DFT results

Task: estimate the r²SCAN result for SNF3 (Pnma) (at 2 GPa).
Answer: effective mass of electrons 0.76 m0

Task: estimate the TASK result for rocksaline MgMoN2.
Answer: effective mass of electrons 0.56 m0

Q: What does r²SCAN+D3(BJ) give for HfSnPtS6 (P3m1, trigonal)?
A: The effective mass of electrons is 0.53 m0.

Q: What does r²SCAN+D3(BJ) give for B7NP6 (I-4m2, tetragonal)?
A: The effective mass of electrons is 0.34 m0.

Task: estimate the GLLB-SC result for Cd2HgBeTe4 (Cm, monoclinic).
Answer: effective mass of electrons 0.09 m0

Q: What does r²SCAN give for anti-K2NiF4-type K4OBr2 (uniaxial strain ∥ [110]: +2%)?
A: The effective mass of electrons is 0.42 m0.

Task: estimate the HSE06 result for Na2BePbP2 (P3m1, trigonal).
Answer: effective mass of electrons 0.41 m0

Task: estimate the r²SCAN result for Tl2Ti2O7 (C2/m, monoclinic).
Answer: effective mass of electrons 0.77 m0

Task: estimate the HSE12s+SOC result for CH4N2Te (P21212).
Answer: effective mass of electrons 1.39 m0

Task: estimate the r²SCAN result for MgGe3S2Se2 (R-3m) (remark: doubtful).
Answer: effective mass of electrons 0.28 m0

Q: What does r²SCAN+D3(BJ) give for Sn2S3Se (C2/m, monoclinic) (remark: doubtful)?
A: The effective mass of electrons is 0.38 m0.

Q: What does HSE06+D3 give for Al6Se5S (P3m1, trigonal) (-1.5% (0001) biaxial strain)?
A: The effective mass of electrons is 0.52 m0.

Task: estimate the GLLB-SC result for beta-Ga2Se3 (Cc, monoclinic) (shear strain of +5.4% between the [100] and [010] directions).
Answer: effective mass of electrons 0.18 m0

Q: What does r²SCAN-L give for SeS (C2, monoclinic) (remark: doubtful)?
A: The effective mass of electrons is 0.74 m0.

Task: estimate the PBEsol+D3(BJ) result for C10H12N2 (P21/c) (at 1 GPa).
Answer: effective mass of electrons 1.38 m0

Q: What does SCAN give for delafossite InAgO2 (shear strain of +3.38% between the [1-100] and [11-20] directions)?
A: The effective mass of electrons is 0.31 m0.

Q: What does LDA give for OsO2F4 (P6_1, hexagonal) (+1% (0001) biaxial strain)?
A: The effective mass of electrons is 2.61 m0.

Task: estimate the PBEsol result for La2TaNbO8 (C2, monoclinic) (+1.6% (100) biaxial strain) (remark: doubtful).
Answer: effective mass of electrons 3.01 m0

Q: What does HSE06 give for Rb2Li4UO6 (P-3m1, trigonal) (remark: doubtful)?
A: The effective mass of electrons is 3.57 m0.

Q: What does PBEsol give for CdMg7S6Se2 (P3m1, trigonal) (ε_biax = +3% in the (0001) plane, all other strains zero)?
A: The effective mass of electrons is 0.24 m0.

Q: What does HSE06 give for Li2MgCdSb2 (P-4m2, tetragonal) (in the Li2MgCdBi2 lattice)?
A: The effective mass of electrons is 0.10 m0.

Task: estimate the HSEsol result for Rb2SnBr2I2 (I4/mmm, tetragonal).
Answer: effective mass of electrons 0.19 m0

Q: What does PBEsol give for vacancy-ordered double perovskite Cs2TeBr6?
A: The effective mass of electrons is 0.39 m0.

Q: What does EV93 give for ZnMg5Se4Te2 (P3m1)?
A: The effective mass of electrons is 0.25 m0.